[DFT-PBEsol] HfZr7Si4 [#38]: volume per atom = 18.8 Å³ per atom